Computed values

Calculations on adsorbed SiH2I on tetragonal WSi2(112) (Si termination, Si precoverage 14.5 nm⁻²) (cell cross-section 1.24 nm^2) with rev-vdW-DF2 (remark: an adsorbed state may be short-lived; the search may have missed a lower arrangement of the layer) yield a shortest Si_ads–Si_surf distance of 2.35 Å, a longest Si-H bond length in the adsorbate of 1.50 Å and an adsorbate Si–I bond length of 2.49 Å.